Simulation summary

G0W0@ωB97X-D3(BJ)//ωB97X-D3(BJ) predicts that gaseous SnF4(PH3) (name: tetrafluoro(phosphine)tin) has a binding energy of occupied level 1 counted down from the HOMO, degenerate levels counted once of 12.4 eV.

G0W0@ωB97X-D3(BJ)//ωB97X-D3(BJ) predicts that gaseous BMe2(OiPr) (name: isopropoxydimethylborane) has a binding energy of occupied level 1 counted down from the HOMO, degenerate levels counted once of 10.5 eV, a binding energy of occupied level 2 counted down from the HOMO, degenerate levels counted once of 11.1 eV, a binding energy of occupied level 3 counted down from the HOMO, degenerate levels counted once of 11.9 eV, a binding energy of occupied level 4 counted down from the HOMO, degenerate levels counted once of 13.0 eV, a binding energy of occupied level 5 counted down from the HOMO, degenerate levels counted once of 13.6 eV and a binding energy of occupied level 6 counted down from the HOMO, degenerate levels counted once of 14.1 eV.

G0W0@ωB97X-D3(BJ)//ωB97X-D3(BJ) gives gaseous IrF2(NH2) (name: amidodifluoroiridium) (remark: not checked against measurements) a binding energy of occupied level 1 counted down from the HOMO, degenerate levels counted once of 9.0 eV, a binding energy of occupied level 2 counted down from the HOMO, degenerate levels counted once of 9.1 eV, a binding energy of occupied level 3 counted down from the HOMO, degenerate levels counted once of 9.8 eV, a binding energy of occupied level 4 counted down from the HOMO, degenerate levels counted once of 12.5 eV, a binding energy of occupied level 5 counted down from the HOMO, degenerate levels counted once of 14.6 eV and a binding energy of occupied level 6 counted down from the HOMO, degenerate levels counted once of 14.8 eV.

G0W0@ωB97X-D3(BJ)//ωB97X-D3(BJ) predicts that gaseous TaCl4(NEtMe) (name: tetrachloro(ethylmethylamido)tantalum) (remark: not checked against measurements) has a binding energy of occupied level 1 counted down from the HOMO, degenerate levels counted once of 10.0 eV, a binding energy of occupied level 2 counted down from the HOMO, degenerate levels counted once of 10.6 eV, a binding energy of occupied level 3 counted down from the HOMO, degenerate levels counted once of 11.2 eV, a binding energy of occupied level 4 counted down from the HOMO, degenerate levels counted once of 11.9 eV, a binding energy of occupied level 5 counted down from the HOMO, degenerate levels counted once of 12.1 eV and a binding energy of occupied level 6 counted down from the HOMO, degenerate levels counted once of 13.0 eV.

G0W0@ωB97X-D3(BJ)//ωB97X-D3(BJ) gives gaseous CH3CHFCH3 (name: 2-fluoropropane) a binding energy of occupied level 1 counted down from the HOMO, degenerate levels counted once of 12.3 eV, a binding energy of occupied level 2 counted down from the HOMO, degenerate levels counted once of 12.3 eV, a binding energy of occupied level 3 counted down from the HOMO, degenerate levels counted once of 13.8 eV, a binding energy of occupied level 4 counted down from the HOMO, degenerate levels counted once of 14.2 eV, a binding energy of occupied level 5 counted down from the HOMO, degenerate levels counted once of 14.4 eV and a binding energy of occupied level 6 counted down from the HOMO, degenerate levels counted once of 14.7 eV.

G0W0@ωB97X-D3(BJ)//ωB97X-D3(BJ) gives gaseous Rh(MeCp)(C2H4)2 (name: bis(ethylene)(methylcyclopentadienyl)rhodium) (remark: not checked against measurements) a binding energy of occupied level 1 counted down from the HOMO, degenerate levels counted once of 7.2 eV, a binding energy of occupied level 2 counted down from the HOMO, degenerate levels counted once of 8.0 eV, a binding energy of occupied level 3 counted down from the HOMO, degenerate levels counted once of 8.4 eV, a binding energy of occupied level 4 counted down from the HOMO, degenerate levels counted once of 8.6 eV, a binding energy of occupied level 5 counted down from the HOMO, degenerate levels counted once of 8.9 eV and a binding energy of occupied level 6 counted down from the HOMO, degenerate levels counted once of 10.0 eV.

G0W0@ωB97X-D3(BJ)//ωB97X-D3(BJ) gives gaseous Ru(dmbd) (name: (2,3-dimethylbutadiene)ruthenium) (remark: not checked against measurements) a binding energy of occupied level 1 counted down from the HOMO, degenerate levels counted once of 6.2 eV, a binding energy of occupied level 2 counted down from the HOMO, degenerate levels counted once of 7.0 eV, a binding energy of occupied level 3 counted down from the HOMO, degenerate levels counted once of 8.3 eV, a binding energy of occupied level 4 counted down from the HOMO, degenerate levels counted once of 9.1 eV, a binding energy of occupied level 5 counted down from the HOMO, degenerate levels counted once of 10.1 eV and a binding energy of occupied level 6 counted down from the HOMO, degenerate levels counted once of 12.0 eV.

G0W0@ωB97X-D3(BJ)//ωB97X-D3(BJ) gives gaseous WF3(OH) (name: trifluoro(hydroxo)tungsten) (remark: not checked against measurements) a binding energy of occupied level 1 counted down from the HOMO, degenerate levels counted once of 8.8 eV, a binding energy of occupied level 2 counted down from the HOMO, degenerate levels counted once of 13.8 eV, a binding energy of occupied level 3 counted down from the HOMO, degenerate levels counted once of 14.3 eV, a binding energy of occupied level 4 counted down from the HOMO, degenerate levels counted once of 14.9 eV, a binding energy of occupied level 5 counted down from the HOMO, degenerate levels counted once of 15.4 eV and a binding energy of occupied level 6 counted down from the HOMO, degenerate levels counted once of 15.7 eV.

G0W0@ωB97X-D3(BJ)//ωB97X-D3(BJ) predicts that gaseous SiF3(hmds) (name: (bis(trimethylsilyl)amino)trifluorosilane) has a binding energy of occupied level 1 counted down from the HOMO, degenerate levels counted once of 10.0 eV, a binding energy of occupied level 2 counted down from the HOMO, degenerate levels counted once of 11.1 eV, a binding energy of occupied level 3 counted down from the HOMO, degenerate levels counted once of 12.1 eV, a binding energy of occupied level 4 counted down from the HOMO, degenerate levels counted once of 12.4 eV, a binding energy of occupied level 5 counted down from the HOMO, degenerate levels counted once of 13.3 eV and a binding energy of occupied level 6 counted down from the HOMO, degenerate levels counted once of 13.7 eV.

G0W0@ωB97X-D3(BJ)//ωB97X-D3(BJ) predicts that gaseous SbH2(iPr) (name: dihydrido(isopropyl)antimony) has a binding energy of occupied level 1 counted down from the HOMO, degenerate levels counted once of 9.0 eV.

G0W0@ωB97X-D3(BJ)//ωB97X-D3(BJ) predicts that gaseous Sb(NEtMe)2(OH) (name: bis(ethylmethylamido)(hydroxo)antimony) has a binding energy of occupied level 1 counted down from the HOMO, degenerate levels counted once of 8.1 eV.

G0W0@ωB97X-D3(BJ)//ωB97X-D3(BJ) gives gaseous MeCH=NH (name: ethanimine) a binding energy of occupied level 1 counted down from the HOMO, degenerate levels counted once of 10.4 eV, a binding energy of occupied level 2 counted down from the HOMO, degenerate levels counted once of 11.7 eV, a binding energy of occupied level 3 counted down from the HOMO, degenerate levels counted once of 14.2 eV, a binding energy of occupied level 4 counted down from the HOMO, degenerate levels counted once of 14.3 eV, a binding energy of occupied level 5 counted down from the HOMO, degenerate levels counted once of 15.1 eV and a binding energy of occupied level 6 counted down from the HOMO, degenerate levels counted once of 17.6 eV.

G0W0@ωB97X-D3(BJ)//ωB97X-D3(BJ) gives gaseous BH(CO) (name: carbonylhydridoboron) (remark: not checked against measurements) a binding energy of occupied level 1 counted down from the HOMO, degenerate levels counted once of 9.5 eV, a binding energy of occupied level 2 counted down from the HOMO, degenerate levels counted once of 14.9 eV, a binding energy of occupied level 3 counted down from the HOMO, degenerate levels counted once of 15.6 eV, a binding energy of occupied level 4 counted down from the HOMO, degenerate levels counted once of 16.0 eV, a binding energy of occupied level 5 counted down from the HOMO, degenerate levels counted once of 16.1 eV and a binding energy of occupied level 6 counted down from the HOMO, degenerate levels counted once of 17.1 eV.

G0W0@ωB97X-D3(BJ)//ωB97X-D3(BJ) gives gaseous Ge(OH)(Me-amd) (name: (N,N'-dimethylacetamidinato)(hydroxo)germanium) a binding energy of occupied level 1 counted down from the HOMO, degenerate levels counted once of 8.4 eV, a binding energy of occupied level 2 counted down from the HOMO, degenerate levels counted once of 8.5 eV, a binding energy of occupied level 3 counted down from the HOMO, degenerate levels counted once of 10.4 eV, a binding energy of occupied level 4 counted down from the HOMO, degenerate levels counted once of 10.7 eV, a binding energy of occupied level 5 counted down from the HOMO, degenerate levels counted once of 11.8 eV and a binding energy of occupied level 6 counted down from the HOMO, degenerate levels counted once of 12.3 eV.

G0W0@ωB97X-D3(BJ)//ωB97X-D3(BJ) gives gaseous Pt(MeCp)HMe2 (name: hydridodimethyl(methylcyclopentadienyl)platinum) (remark: not checked against measurements) a binding energy of occupied level 1 counted down from the HOMO, degenerate levels counted once of 8.1 eV, a binding energy of occupied level 2 counted down from the HOMO, degenerate levels counted once of 8.3 eV, a binding energy of occupied level 3 counted down from the HOMO, degenerate levels counted once of 9.5 eV, a binding energy of occupied level 4 counted down from the HOMO, degenerate levels counted once of 10.1 eV, a binding energy of occupied level 5 counted down from the HOMO, degenerate levels counted once of 10.7 eV and a binding energy of occupied level 6 counted down from the HOMO, degenerate levels counted once of 11.9 eV.

G0W0@ωB97X-D3(BJ)//ωB97X-D3(BJ) predicts that gaseous Rh(O2CH) (name: (formato)rhodium) (remark: not checked against measurements) has a binding energy of occupied level 1 counted down from the HOMO, degenerate levels counted once of 9.0 eV, a binding energy of occupied level 2 counted down from the HOMO, degenerate levels counted once of 9.3 eV, a binding energy of occupied level 3 counted down from the HOMO, degenerate levels counted once of 9.9 eV, a binding energy of occupied level 4 counted down from the HOMO, degenerate levels counted once of 10.2 eV, a binding energy of occupied level 5 counted down from the HOMO, degenerate levels counted once of 10.6 eV and a binding energy of occupied level 6 counted down from the HOMO, degenerate levels counted once of 10.8 eV.

G0W0@ωB97X-D3(BJ)//ωB97X-D3(BJ) gives gaseous TaCl4(NSi2H6) (name: tetrachloro(disilylamido)tantalum) (remark: not checked against measurements) a binding energy of occupied level 1 counted down from the HOMO, degenerate levels counted once of 10.9 eV, a binding energy of occupied level 2 counted down from the HOMO, degenerate levels counted once of 10.9 eV, a binding energy of occupied level 3 counted down from the HOMO, degenerate levels counted once of 11.5 eV, a binding energy of occupied level 4 counted down from the HOMO, degenerate levels counted once of 12.2 eV, a binding energy of occupied level 5 counted down from the HOMO, degenerate levels counted once of 12.3 eV and a binding energy of occupied level 6 counted down from the HOMO, degenerate levels counted once of 12.8 eV.

G0W0@ωB97X-D3(BJ)//ωB97X-D3(BJ) gives gaseous ReO2F2 (name: difluorodioxorhenium) (remark: not checked against measurements) a binding energy of occupied level 1 counted down from the HOMO, degenerate levels counted once of 10.1 eV, a binding energy of occupied level 2 counted down from the HOMO, degenerate levels counted once of 13.2 eV, a binding energy of occupied level 3 counted down from the HOMO, degenerate levels counted once of 14.0 eV, a binding energy of occupied level 4 counted down from the HOMO, degenerate levels counted once of 14.6 eV, a binding energy of occupied level 5 counted down from the HOMO, degenerate levels counted once of 14.7 eV and a binding energy of occupied level 6 counted down from the HOMO, degenerate levels counted once of 15.1 eV.

G0W0@ωB97X-D3(BJ)//ωB97X-D3(BJ) gives gaseous Mo(CO)4(PH3) (name: tetracarbonyl(phosphine)molybdenum) (remark: not checked against measurements) a binding energy of occupied level 1 counted down from the HOMO, degenerate levels counted once of 7.7 eV, a binding energy of occupied level 2 counted down from the HOMO, degenerate levels counted once of 7.9 eV, a binding energy of occupied level 3 counted down from the HOMO, degenerate levels counted once of 11.6 eV, a binding energy of occupied level 4 counted down from the HOMO, degenerate levels counted once of 13.4 eV, a binding energy of occupied level 5 counted down from the HOMO, degenerate levels counted once of 14.2 eV and a binding energy of occupied level 6 counted down from the HOMO, degenerate levels counted once of 14.3 eV.

G0W0@ωB97X-D3(BJ)//ωB97X-D3(BJ) gives gaseous Ta(NtBu)(NEtMe)3 (name: (tert-butylimido)tris(ethylmethylamido)tantalum (TBTEMT)) (remark: not checked against measurements) a binding energy of occupied level 1 counted down from the HOMO, degenerate levels counted once of 7.7 eV, a binding energy of occupied level 2 counted down from the HOMO, degenerate levels counted once of 7.9 eV, a binding energy of occupied level 3 counted down from the HOMO, degenerate levels counted once of 8.2 eV, a binding energy of occupied level 4 counted down from the HOMO, degenerate levels counted once of 8.6 eV, a binding energy of occupied level 5 counted down from the HOMO, degenerate levels counted once of 9.0 eV and a binding energy of occupied level 6 counted down from the HOMO, degenerate levels counted once of 11.1 eV.

G0W0@ωB97X-D3(BJ)//ωB97X-D3(BJ) predicts that gaseous Ru(allyl)(CO)3 (name: (allyl)tricarbonylruthenium) (remark: not checked against measurements) has a binding energy of occupied level 1 counted down from the HOMO, degenerate levels counted once of 7.3 eV, a binding energy of occupied level 2 counted down from the HOMO, degenerate levels counted once of 9.0 eV, a binding energy of occupied level 3 counted down from the HOMO, degenerate levels counted once of 9.2 eV, a binding energy of occupied level 4 counted down from the HOMO, degenerate levels counted once of 9.3 eV, a binding energy of occupied level 5 counted down from the HOMO, degenerate levels counted once of 9.3 eV and a binding energy of occupied level 6 counted down from the HOMO, degenerate levels counted once of 9.6 eV.

G0W0@ωB97X-D3(BJ)//ωB97X-D3(BJ) predicts that gaseous Al(C5Me5)Me (name: methyl(pentamethylcyclopentadienyl)aluminium) (remark: not checked against measurements) has a binding energy of occupied level 1 counted down from the HOMO, degenerate levels counted once of 5.8 eV, a binding energy of occupied level 2 counted down from the HOMO, degenerate levels counted once of 8.0 eV, a binding energy of occupied level 3 counted down from the HOMO, degenerate levels counted once of 8.3 eV, a binding energy of occupied level 4 counted down from the HOMO, degenerate levels counted once of 10.0 eV, a binding energy of occupied level 5 counted down from the HOMO, degenerate levels counted once of 10.6 eV and a binding energy of occupied level 6 counted down from the HOMO, degenerate levels counted once of 11.8 eV.

G0W0@ωB97X-D3(BJ)//ωB97X-D3(BJ) gives gaseous IrOF (name: fluorooxoiridium) (remark: not checked against measurements) a binding energy of occupied level 1 counted down from the HOMO, degenerate levels counted once of 10.3 eV, a binding energy of occupied level 2 counted down from the HOMO, degenerate levels counted once of 11.3 eV, a binding energy of occupied level 3 counted down from the HOMO, degenerate levels counted once of 15.1 eV, a binding energy of occupied level 4 counted down from the HOMO, degenerate levels counted once of 15.2 eV, a binding energy of occupied level 5 counted down from the HOMO, degenerate levels counted once of 16.9 eV and a binding energy of occupied level 6 counted down from the HOMO, degenerate levels counted once of 18.7 eV.

G0W0@ωB97X-D3(BJ)//ωB97X-D3(BJ) gives gaseous EtNH2 (name: ethylamine) a binding energy of occupied level 1 counted down from the HOMO, degenerate levels counted once of 9.6 eV, a binding energy of occupied level 2 counted down from the HOMO, degenerate levels counted once of 12.6 eV, a binding energy of occupied level 3 counted down from the HOMO, degenerate levels counted once of 13.2 eV, a binding energy of occupied level 4 counted down from the HOMO, degenerate levels counted once of 14.4 eV, a binding energy of occupied level 5 counted down from the HOMO, degenerate levels counted once of 14.8 eV and a binding energy of occupied level 6 counted down from the HOMO, degenerate levels counted once of 15.4 eV.